First-principles data

Compound; Space group; Method; Result
La6RuIr2; P21/c; r²SCAN; "density of states at the Fermi energy including spin-orbit interaction 0.84 per eV per atom; spin-orbit-corrected cohesive energy E_coh 5.17 eV atom⁻¹"
Sc5TiPt6; Immm; r²SCAN; "density of states at the Fermi energy including spin-orbit interaction 0.66 per eV per atom; spin-orbit-corrected cohesive energy E_coh 5.83 eV atom⁻¹"
Sc4HfRh5; P4/mmm; r²SCAN; "density of states at the Fermi energy including spin-orbit interaction 0.50 per eV per atom; spin-orbit-corrected cohesive energy E_coh 5.88 eV atom⁻¹"
Ca3Au2Ga4; C2/m; r²SCAN; density of states at the Fermi energy including spin-orbit interaction 0.41 per eV per atom
HfTaN; P3m1; r²SCAN; "density of states at the Fermi energy including spin-orbit interaction 0.18 per eV per atom; spin-orbit-corrected cohesive energy E_coh 7.32 eV atom⁻¹"
Pt3AuB; C2/m; r²SCAN; density of states at the Fermi energy including spin-orbit interaction 0.33 per eV per atom
Ca3La2YTe6; C2/m; r²SCAN+rVV10; density of states at the Fermi energy including spin-orbit interaction 0.43 per eV per atom
Au2CuGa; P4/mmm; r²SCAN; density of states at the Fermi energy including spin-orbit interaction 0.27 per eV per atom
Nb2WCr; P4/mmm; r²SCAN; "density of states at the Fermi energy including spin-orbit interaction 0.73 per eV per atom; spin-orbit-corrected cohesive energy E_coh 5.84 eV atom⁻¹"
CaSn4; Imma; r²SCAN; density of states at the Fermi energy including spin-orbit interaction 0.43 per eV per atom
RuAu2Zn5; I4/mmm; r²SCAN; density of states at the Fermi energy including spin-orbit interaction 0.32 per eV per atom
Sc2Ni3Pt3; Pmmm; r²SCAN; "density of states at the Fermi energy including spin-orbit interaction 0.54 per eV per atom; spin-orbit-corrected cohesive energy E_coh 5.43 eV atom⁻¹"